| Compound | Space group | Method | Result |
|---|---|---|---|
| C12H12N10O10S2Zn | P-1, #2 | r2SCAN+rVV10 | mean Bader charge (Zn) 1.38 e; mean Bader charge (C) 0.61 e; mean Bader charge (O) -0.89 e; mean Bader charge (N) -0.93 e; mean Bader charge (H) 0.17 e; mean Bader charge (S) 3.71 e |
| Cl8H2LiPu | P-1, #2 | r2SCAN+rVV10 | mean Bader charge (Li) 0.91 e; mean Bader charge (Pu) 2.28 e; mean Bader charge (H) 0.35 e; mean Bader charge (Cl) -0.49 e |
| strontium molybdate(IV) (SrMoO3) | P2_1/m, #11 | r2SCAN+U | mean Bader charge (Sr) 1.63 e; mean Bader charge (Mo) 2.33 e; mean Bader charge (O) -1.32 e |
| Au6Ba2MgSi | R-3m, #166 | r2SCAN | mean Bader charge (Ba) 1.38 e; mean Bader charge (Mg) 1.56 e; mean Bader charge (Au) -0.90 e; mean Bader charge (Si) 1.10 e |